We ran HSE on a terbium-on-titanium antisite in Ti<sub>2</sub>Tb<sub>2</sub>O<sub>5</sub>S<sub>2</sub> [I4/mmm, no. 139] (remark: 4f levels left out) and found that its transition level ε(-1/0) measured from the VBM is 0.00 eV and its transition level ε(-1/0) measured down from the CBM is 1.89 eV.

When hole self-trapping in ZnMgSeS [P3m1, no. 156] is calculated with r²SCAN (remark: no self-trapped carrier was found), the polaron self-trapping energy is 0.00 eV.

We ran r²SCAN on germanium diffusing interstitially in CdTe (doubly positive) (remark: this method missed its lab check) and found that its E<sub>mig</sub> for diffusion in three dimensions is 0.91 eV.

When the (11-20) facet of ordered Mg<sub>0.5</sub>Zn<sub>0.5</sub>S [P3m1, no. 156] (MgZnS<sub>2</sub> termination above MgZnS<sub>2</sub>) is calculated with r²SCAN, the half the trace of the surface stress tensor (tensile positive) is 0.2 N/m.